First-principles data

Task: estimate the HSE06 result for Tl$_{2}$Ti$_{3}$Sn(PO$_{4}$)$_{6}$ in R3.
Answer: ΔE$_{f}$ -2.44 eV per atom

Q: What does r2SCAN give for Ta$_{2}$Ni$_{3}$Ru$_{3}$ in Pmmm?
A: The ΔE$_{f}$ is -0.30 eV per atom.